DFT results

r2SCAN run on TiSi2 on InAlAs2(110) finished: interfacial energy = 1.41 J/m²
r2SCAN run on GaP(001)–BaGe interface finished: interfacial energy = -0.13 J/m²
r2SCAN run on 6H-SiC(0001)–ZrIr2 interface finished: interfacial energy = 1.22 J/m²
r2SCAN run on Si(111)–VZn3 interface finished: interfacial energy = 1.14 J/m²
r2SCAN run on AlSb(001)–LaGa2 interface finished: interfacial energy = -0.18 J/m²
r2SCAN run on α-Ga2O3(0001)–ScIr2 interface finished: interfacial energy = -0.49 J/m²
r2SCAN run on CdZnTe2(110)–TaPd3 interface finished: interfacial energy = 0.65 J/m²
r2SCAN run on Si(110)–PtSi interface, with Mg segregation finished: interfacial energy = 0.49 J/m²
r2SCAN run on HfRu on CdTe(110) finished: interfacial energy = 1.07 J/m²
r2SCAN run on YAu on BAs(110) finished: interfacial energy = -1.19 J/m²
r2SCAN run on NiAl on InAlAs2(110) finished: interfacial energy = 1.28 J/m²
r2SCAN run on ZnO(000-1)–PdZn interface finished: interfacial energy = 1.14 J/m²
r2SCAN run on Y3Si5 on Si(001), with segregated Te finished: interfacial energy = 0.84 J/m²
r2SCAN run on Ni3Sn4 on CdS(0001) finished: interfacial energy = 0.76 J/m²
r2SCAN run on InGaAs2(001)–Rh3Se8 interface finished: interfacial energy = 0.18 J/m²
r2SCAN run on c-BN(001)–HfNi2Si2 interface finished: interfacial energy = 3.48 J/m²
r2SCAN run on Pd on BeTe(001) finished: interfacial energy = -0.50 J/m²
r2SCAN run on AlGaAs2(001)–YIn interface finished: interfacial energy = -0.79 J/m²
r2SCAN run on InGaAs2(110)–VCoSi interface finished: interfacial energy = 1.65 J/m²
r2SCAN run on WNi4 on SiGe(001) finished: interfacial energy = -0.14 J/m²
r2SCAN run on AlN(10-10)–NbO interface finished: interfacial energy = -1.58 J/m²
r2SCAN run on SiGe(001)–Zr2Ni interface finished: interfacial energy = -0.62 J/m²
r2SCAN run on Ge(001)–Nb interface finished: interfacial energy = 0.34 J/m²
r2SCAN run on c-BN(110)–La interface finished: interfacial energy = 1.86 J/m²
r2SCAN run on ZrRu on ZnO(10-10) finished: interfacial energy = -1.90 J/m²
r2SCAN run on SiGe(001)–NbS interface finished: interfacial energy = 0.55 J/m²
r2SCAN run on TiCu on InGaAs2(001) finished: interfacial energy = -0.32 J/m²
r2SCAN run on TaGe2 on AlGaAs2(001) finished: interfacial energy = 1.21 J/m²
r2SCAN run on ZnSe(001)–RhSn2 interface finished: interfacial energy = 0.90 J/m²
r2SCAN run on Si(110)–LaPt5 interface finished: interfacial energy = -0.91 J/m²
r2SCAN run on GaN(10-10)–HfMo2 interface finished: interfacial energy = 0.28 J/m²
r2SCAN run on Ru2P on AlN(0001) finished: interfacial energy = 2.09 J/m²